EuFe2Si2 in I4/mmm, (101) surface, 10.9 Å film / DFT-HSE06 / computed electronic band gap 0.00 eV
tetragonal InGa2Te4 in I-42m, No. 121 / DFT-r2SCAN / heat of formation -0.33 eV/atom
CsNaMgO2 in C2/c, (001) surface, 9.7 Å film / DFT-HSE06 / computed electronic band gap 2.71 eV
hexagonal Sr3RhN3 in P63/m, No. 176, neutral native Sr interstitial (Sr_i), 28-atom simulation cell, with respect to the elemental phases / SevenNet-l3i5 (machine-learned potential) (remark: doubtful) / formation energy 1.56 eV
monoclinic Li2Ta3N5 in C2/m, No. 12 / BLYP / DOS near EF (about ±0.4 eV) 0.177 states/eV per atom
tetragonal Ru2Al3 in I4/mmm, No. 139 / DFT-r2SCAN / a-axis length 3.075 angstrom / unit-cell edge length c 14.30 angstrom
monoclinic Sr6Si2SO in C2/m, No. 12 / B1WC / mean atomic volume 28.7 Å³/atom
monoclinic Ge11C in C2, No. 5, neutral native Ge interstitial (Ge_i), simulation box of 24 atoms / DFT-r2SCAN / maximum host-atom displacement 1.026 angstrom
NaMg2AlSe3S in Cm / DFT-PBEsol / speed of sound (shear waves, polycrystal) 1.976 km s⁻¹ / Debye temperature (elastic) 226.2 K
Ge3Si2C in Cm / DFT-r2SCAN / mean atomic volume 17.6 Å³/atom
monoclinic RhNiPt3 in Cm, No. 8 / DFT-PBEsol (remark: doubtful: the average over energy may be far from the value at the Fermi level itself, and can even change the other way) / DOS near EF (about ±0.4 eV) 1.583 states/eV per atom
cubic Ni2InSn3 in Pn-3m, No. 224 / SevenNet-l3i5 (machine-learned potential) / bulk modulus B 77 GPa
Er2Ru3AuSn2 in P-4m2 / PET-OMat-S (machine-learned potential) / mean atomic volume 18.5 Å³/atom
monoclinic BiMnSe3(010) surface in P21/m, No. 11, thickness t = 3.6 Å / DFT-PBEsol / mean nearest-neighbour distance 2.473 angstrom / z_max − z_min of the slab's atomic positions 2.550 angstrom / minimum nearest-neighbour distance 2.339 angstrom
rhombohedral InGa3N2As2(11-20) surface in R3m, No. 160, thickness t = 9.1 Å / DFT (LDA) (remark: doubtful: it includes the strain energy of another functional's geometry) / surface energy σ 0.10 J m⁻²
orthorhombic Ba3Sr3Mg2(100) surface in Immm, No. 71, thickness t = 8.9 Å / DFT-HSE06 / DOS near EF (about ±0.2 eV) 1.040 states/eV per atom